Calculated properties

aqueous equilibrium [Ce(H2O)9]⁴⁺ + C6H5O7³⁻ ⇌ [Ce(C6H5O7)(H2O)5]⁺ + 4 H2O, ligand, in any protonation state: citrate by PBE0-D3(BJ)/SMD//B3LYP-D4 with no outer waters (remark: the same calculation in ωB97M-V/SMD missed its lab check; the method's mean absolute error on like measurements is 10.0 log units) -> log10 of the complex formation constant at 25 °C 46.7
the aqueous equilibrium [Ti(H2O)6]³⁺ + C2H3O2⁻ ⇌ [Ti(C2H3O2)(H2O)5]²⁺ + H2O, ligand, in any protonation state: acetate by r2SCAN-D4/SMD//B3LYP-D4 with no outer waters (remark: the same calculation in ωB97M-V/SMD missed its lab check; the method's mean absolute error on like measurements is 10.1 log units) -> log10 of the complex formation constant at 25 °C 16.2
reaction [Pt(CH3N5)(OH)(H2O)2]⁺ + CH2N5⁻ ⇌ [Pt(CH2N5)2(H2O)2] + H2O in water, ligand, in any protonation state: 5-aminotetrazolate by r2SCAN-D4/SMD//B3LYP-D4 with 12 explicit outer waters (remark: the same calculation in ωB97M-V/SMD missed its lab check; the method's mean absolute error on like measurements is 2.9 log units) -> log10 of the complex formation constant at 25 °C 12.1
complex formation equilibrium [V(H2O)6]³⁺ + C3H2O4²⁻ ⇄ [V(C3H2O4)(H2O)4]⁺ + 2 H2O in aqueous medium, ligand, in any protonation state: malonate by ωB97M-V/SMD//B3LYP-D4 with no outer waters (remark: this method missed its lab check; the method's mean absolute error on like measurements is 9.3 log units) -> log10 of the complex formation constant at 25 °C 26.1, standard molar Gibbs energy of reaction at 25 °C -148.7 kJ/mol
equilibrium between [Fe(H2O)6]³⁺ + C6H6NO6³⁻ and [Fe(C6H6NO6)(H2O)2] + 4 H2O in water, ligand, in any protonation state: nitrilotriacetate by PBE0-D3(BJ)/SMD//B3LYP-D4 with no outer waters (remark: the same calculation in ωB97M-V/SMD missed its lab check; the method's mean absolute error on like measurements is 10.0 log units) -> log10 of the complex formation constant at 25 °C 52.5
reaction of [Pt(C2H3N3)(H2O)3]²⁺ with C2H3N3 in water to give [Pt(C2H3N3)2(H2O)2]²⁺ and H2O, ligand, in any protonation state: 1,2,4-triazole by DLPNO-CCSD(T)/CBS//B3LYP-D4 plus ωB97M-V/SMD solvation with no outer waters (remark: the same calculation in ωB97M-V/SMD missed its lab check; the method's mean absolute error on like measurements is 9.5 log units) -> log10 of the complex formation constant at 25 °C 12.6
[Ba(H2O)9]²⁺ + C5H7O2⁻ = [Ba(C5H7O2)(H2O)7]⁺ + 2 H2O (aqueous), ligand, in any protonation state: acetylacetonate by ωB97M-V/SMD//B3LYP-D4 with no outer waters (remark: this method missed its lab check; the method's mean absolute error on like measurements is 9.3 log units) -> log10 of the complex formation constant at 25 °C 5.1, standard molar Gibbs energy of reaction at 25 °C -28.9 kJ/mol
aqueous equilibrium [Fe(H2O)6]²⁺ + C10H12N2O8⁴⁻ ⇌ [Fe(C10H12N2O8)]²⁻ + 6 H2O, ligand, in any protonation state: ethylenediaminetetraacetate by ωB97M-V/SMD//B3LYP-D4 with no outer waters (remark: this method missed its lab check; the method's mean absolute error on like measurements is 9.3 log units) -> log10 of the complex formation constant at 25 °C 43.8, standard molar Gibbs energy of reaction at 25 °C -250.1 kJ/mol
reaction [Fe(CH2N5)(H2O)5]⁺ + CH2N5⁻ ⇌ [Fe(CH2N5)2(H2O)4] + H2O in water, ligand, in any protonation state: 5-aminotetrazolate by LC-ωPBE-D3(BJ)/SMD//B3LYP-D4 with no outer waters (remark: the same calculation in ωB97M-V/SMD missed its lab check; the method's mean absolute error on like measurements is 10.4 log units) -> log10 of the complex formation constant at 25 °C 5.3
the aqueous equilibrium [Ba(H2O)9]²⁺ + H3SiO4⁻ ⇌ [Ba(H3SiO4)(H2O)8]⁺ + H2O, ligand, in any protonation state: silicate by LC-ωPBE-D3(BJ)/SMD//B3LYP-D4 with no outer waters (remark: the same calculation in ωB97M-V/SMD missed its lab check; the method's mean absolute error on like measurements is 10.4 log units) -> log10 of the complex formation constant at 25 °C 3.7
complex formation step C3H4N2 + [Ga(C3H4N2)2(H2O)4]³⁺ ⇌ [Ga(C3H4N2)3(H2O)3]³⁺ + H2O in aqueous medium, ligand, in any protonation state: imidazole by ωB97M-V/C-PCM//B3LYP-D4 with no outer waters (remark: the same calculation in ωB97M-V/SMD missed its lab check) -> log10 of the complex formation constant at 25 °C 10.1